1. Rh$_3$ScSi$_7$ (space group R$\bar{3}$c, #167): r²SCAN electrons per atom (filled shells, Sc 3d) 1.8, band centre from the Fermi level (filled shells, Sc 3d) -3.16 eV, electrons per atom (filled shells, Rh 4d) 8.3, band centre from the Fermi level (filled shells, Rh 4d) -4.44 eV, electrons per atom (filled shells, Si 3p) 2.7, band centre from the Fermi level (filled shells, Si 3p) -5.18 eV
2. Sc$_2$Ce$_2$Si$_2$C (space group I4/mmm, #139): r²SCAN interband ε2 (0.5 eV) 23, interband ε2 (0.75 eV) 18, interband ε2 (1 eV) 16, interband ε2 (1.25 eV) 19, interband ε2 (1.5 eV) 19, interband ε2 (2 eV) 14
3. CuPtSc$_2$ (space group Fm$\bar{3}$m, #225): r²SCAN calculated band gap with spin-orbit coupling 0.00 eV
4. IrK$_2$F$_6$ (space group P$\bar{3}$m1, #164): r2SCAN shifted to the HSE06 gap refractive index at long wavelengths 1.59, electronic permittivity 2.53, refractive index at 589 nm 1.64, birefringence at long wavelengths 0.047, birefringence at 589 nm 0.132, onset of direct absorption at 1 per μm 2.21 eV
5. YIr2Al9 (space group I41/amd): r²SCAN electrons per atom (filled shells, Y 4d) 2.1, band centre from the Fermi level (filled shells, Y 4d) -2.51 eV, electrons per atom (filled shells, Ir 5d) 8.2, band centre from the Fermi level (filled shells, Ir 5d) -3.83 eV, electrons per atom (filled shells, Al 3p) 2.2, band centre from the Fermi level (filled shells, Al 3p) -4.48 eV
6. Y2RuRh (space group P4/mmm): r²SCAN plasma frequency 5.63 eV, rms Fermi velocity 7.15 ×10⁵ m/s, resistivity times mean free path 12.0 ×10⁻¹⁶ Ω m², lowest plasma frequency 5.61 eV, highest plasma frequency 5.66 eV, resistivity times mean free path along best axis 11.6 ×10⁻¹⁶ Ω m²
7. Pd$_5$Ge (space group Cmmm, #65): r²SCAN colour CIELAB (L*) 82, colour CIELAB (a*) 2, colour CIELAB (b*) 3, colour CIELAB (C*) 4
8. Al$_2$ZnV (space group P4/mmm, #123): r²SCAN interband ε2 (0.5 eV) 45, interband ε2 (0.75 eV) 25, interband ε2 (1 eV) 25, interband ε2 (1.25 eV) 31, interband ε2 (1.5 eV) 23, interband ε2 (2 eV) 20
9. La$_4$Se$_7$S (space group P1, #1): r2SCAN+rVV10 mean electron effective mass 0.42 m_e
10. La8RuAu5 (space group I-4): r²SCAN states at Fermi level with spin-orbit coupling 1.03 per eV per atom
11. EuP5O14 (space group P21/c): r²SCAN other spins edge below the valence band top 0.08 eV, other spins edge above the conduction band bottom 3.80 eV
12. KNa3WO5 (space group C2/m): r²SCAN elastic constant (C46) -1.5 GPa